Task: estimate the r²SCAN result for PdAg2F (palladium silver fluoride) in R3m, no. 160.
Answer: theoretical bandgap energy 0.00 eV

Q: What does r²SCAN give for B2 RhZn?
A: The volumetric mass density is 10.48 g/cm3, the formation energy ΔEcp relative to the most competing phases is -41 meV per atom, the cohesive energy of the solid is 3.87 eV per atom and the electronic density of states at the Fermi level N(EF) is 0.47 per eV per atom.

Q: What does r2SCAN+rVV10 give for SrDy3Si4 (strontium dysprosium silicide) in P21/m, no. 11?
A: The shear modulus G is 59 GPa and the modulus of elasticity is 142 GPa.

Task: estimate the r²SCAN result for a V_Zn^{0} center in ZnGeP2 in Pna21, no. 33 (Zn-rich).
Answer: ΔEf 3.08 eV

Q: What does r²SCAN give for the (11-26) surface plane of PbHfO3 (lead hafnium oxide) in R3c, no. 161?
A: The surface energy is 1.18 J/m^2.

Task: estimate the r²SCAN result for KSr3Ge2Ta2O12 in Pn-3m, no. 224.
Answer: ΔEf -2.71 eV per atom

Task: estimate the r²SCAN result for Ni2IrPt intermetallic in P4/mmm, no. 123.
Answer: total magnetic moment per atom 0.00 μ_B/atom

Q: What does r²SCAN give for the (021) surface plane of Cu2SiSe3 in Cc, no. 9 (remark: may be polar)?
A: The surface energy is 0.42 J/m^2.